Simulation summary

| formula | symmetry | system | functional | remark | result |
|---|---|---|---|---|---|
| RuPtAl₂ | P4/mmm, No. 123 | - | PET-MAD-S 1.6 (machine-learned potential) | - | elastic stiffness constant C44 122.4 GPa; ν_VRH 0.257; longitudinal sound velocity v_l (polycrystalline) 5.687 km/s; shear sound speed (polycrystalline) 3.251 km/s; Debye temperature derived from elastic moduli 449.5 K |
| CdZn4Se4Te | Imm2 | - | r2SCAN meta-GGA | - | lowest ω_opt(Γ) (< 0 if imaginary) 36.18 1/cm; mean κ_lat (T = 300 K) 6.035 W/m-K; lattice thermal conductivity (κ_xx + κ_yy + κ_zz)/3 at 300 K with one isotope per element 6.226 W/m-K |
| Y₂ErAuZn₂ | P3̄m1, No. 164 | - | PET-OMat-S (machine-learned potential) | - | Hill-averaged shear modulus G_H 32.12 GPa; polycrystalline Young's modulus (Hill) 83.27 GPa; elastic stiffness constant C11 116.0 GPa; elastic stiffness constant C12 47.73 GPa; elastic stiffness constant C13 41.87 GPa; elastic stiffness constant C33 117.5 GPa |
| AgLaPtAu | R3m, No. 160 | - | r2SCAN meta-GGA | - | average DOS within approximately ±0.2 eV of the Fermi level 0.307 states/eV per atom; mean Fermi speed 6.741 10⁵ m/s; direction-averaged Drude plasma frequency 4.359 eV; ω_p (basal plane) 4.975 eV; unscreened plasma frequency along c 2.741 eV; (ρλ)_avg over directions 19.87 10⁻¹⁶ Ω m² |
| WAl₅ | R32, No. 155 | +3.6% [11̄00] uniaxial strain, lateral dimensions fixed | LDA (VWN) | - | average DOS within approximately ±0.2 eV of the Fermi level 0.263 states/eV per atom |
| Cd₅Mn₃Se₄Te₄ | R3m, No. 160 | - | MACE-MPA-0 (machine-learned potential) | not the ground state | Hill-averaged shear modulus G_H 12.75 GPa; polycrystalline Young's modulus (Hill) 34.45 GPa; elastic stiffness constant C11 61.03 GPa; elastic stiffness constant C12 30.91 GPa; elastic stiffness constant C13 25.13 GPa; elastic stiffness constant C33 62.58 GPa |
| Ti₂Sn | I4/mmm, No. 139 | - | optB88-vdW | - | average DOS within approximately ±0.2 eV of the Fermi level 1.095 states/eV per atom; mean Fermi speed 1.862 10⁵ m/s |
| BaTa₂O₆ | P3̄1m, No. 162 | - | DFT (PBEsol) | - | volume 15.4 A^3/atom |